Calculated properties

## tetragonal HfTaMn$_2$ in No. 123
SCAN results
remark: doubtful: it includes the strain energy of another functional's geometry
formation enthalpy: -0.15 eV/atom

## orthorhombic Au$_4$CuIn in No. 65
LDA results
calculated bandgap energy: 0.00 eV

## VWO4 in P21/m, 4 + 4 superlattice
HSE06 results
remark: doubtful: the cells may differ in a second way, such as a distortion that only some of them made, so their differences needn't come from the stated change
density of states within about 0.4 eV of the Fermi energy: 0.132 states/eV per atom

## Ba2Co3Rh3Pb4 in P6/mmm, 1 + 1 superlattice
PBEsol results
remark: doubtful
net spin moment: 0.10 Bohr magnetons per atom

## orthorhombic Mg$_4$La$_6$GaSn in No. 65, 1/1 superlattice
HSE06 results
density of states within about 0.4 eV of the Fermi energy: 0.621 states/eV per atom

## Mg2Au4AlGa in P-3m1, 1 + 1 superlattice
r2SCAN results
volume per atom: 17.9 Å^3/atom

## Ta2Ti2WRu3 in P4mm, 2 + 2 superlattice
r2SCAN results
density: 12.70 g/cc
mean nearest-neighbour distance: 2.692 angstrom
lattice constant a: 3.135 angstrom
cell length c: 12.57 angstrom
mean Ti–neighbor distance (8 nearest neighbors): 2.706 angstrom
mean Ta–neighbor distance (8 nearest neighbors): 2.729 angstrom

## Au2MnRhS4 in P2/c, 2 + 2 superlattice
MACE-MPA-0 (machine-learned potential) results
formation enthalpy: -0.33 eV/atom